Simulation summary

## hafnium titanium tantalum nitride Hf2TiTaN [#123], neutral tantalum vacancy (V(Ta)), 40-site supercell
r2SCAN+SOC results
DOS within ~0.4 eV of EF: 0.680 states/eV per atom

## yttrium palladium boride Y2Pd6B [#166], (0001) surface, 9.3 Å thick
PBEsol results
DOS within ~0.2 eV of EF: 0.395 states/eV per atom